compound	system	method	remark	avg. bond length (stretching bonds) [Å]
amorphous SiO2 with 4.1 OH/nm²	band of the O-H stretch of hydrogen-bonded OH bonded to Si (the lower in wavenumber of 2 such; one mode per cell) at the reacting site before the step O-H* + O-Si(nPr)Cl2* → (O)2Si(nPr)Cl* + HCl (earlier: Si(nPr)Cl3 binds at O-H and loses Cl as HCl), lateral cell size 1.5 nm²	PBEsol	one small patch, and a learned potential made the glass	0.998